Calculated properties

## reaction Ru(CH3C(O)CHC(CH2)O)(acac)2* → Ru(acac)2* + CH3C(O)CHC(CH2)O* on Ru(0001) precovered with 15.7 Si per nm², 1.59 nm² cell, acac: acetylacetonate
rev-vdW-DF2 results
remark: this method missed its lab check on clean surfaces' barriers; the search may have missed a lower arrangement of the layer
intrinsic activation energy of the surface step, from the adsorbed reactant: 0.40 eV
Ea of the reverse step, with the products adsorbed apart as the reference: 2.59 eV

## CH₂CHCH₂ dissociation into CH₂CH and CH₂ on the Si-terminated (011) surface of PtSi (lattice axes b < a < c)
r2SCAN+rVV10//rev-vdW-DF2 results
remark: the same calculation in rev-vdW-DF2 missed its lab check
intrinsic activation energy of the surface step, from the adsorbed reactant: 2.06 eV

## splitting of an adsorbed CF species into atomic C and atomic F, both adsorbed on Mo(110)
RPBE//rev-vdW-DF2 results
intrinsic activation energy of the surface step, from the adsorbed reactant: 0.76 eV

## the reaction CH2C* → CHC* + H* on Ir(211)
optB88-vdW//rev-vdW-DF2 results
remark: the same calculation in rev-vdW-DF2 missed its lab check
intrinsic activation energy of the surface step, from the adsorbed reactant: 0.40 eV

## the reaction CH3CNHCH3* → CH3CNHCH2* + H* on Rh(111)
optB88-vdW//rev-vdW-DF2 results
remark: the same calculation in rev-vdW-DF2 missed its lab check
intrinsic activation energy of the surface step, from the adsorbed reactant: 0.96 eV

## CH₃O* → HCHO* + H* step on the Si-terminated RhSi(011) slab (MnP prototype, axes b < a < c)
rev-vdW-DF2 results
remark: this method missed its lab check
intrinsic activation energy of the surface step, from the adsorbed reactant: 1.21 eV

## reaction Ru(acac)2(CO)2* → Ru(CH3C(O)CC(CH3)O)(acac)(CO)2* + H* on Al-terminated RuAl(100), acac: acetylacetonate
rev-vdW-DF2 results
remark: this method missed its lab check
intrinsic activation energy of the surface step, from the adsorbed reactant: 0.84 eV
apparent activation energy relative to the gas-phase reactant: -3.23 eV

## CH₃CHC* dissociation to CH₂CHC* + H* on Si-terminated IrSi(011) (cell axes ordered b < a < c)
RPBE//rev-vdW-DF2 results
intrinsic activation energy of the surface step, from the adsorbed reactant: 1.04 eV